Simulation summary

formula, symmetry, case, method, result
CdSnTeO6, P312, -, DD-RSH-CAM, calculated minimum direct band gap 5.355 eV
TaMoVCrC2, P4mm, -1% uniaxial strain along [110], HSE, lowest q = 0 optical phonon frequency ν_opt (minus sign if imaginary) 150.2 cm^-1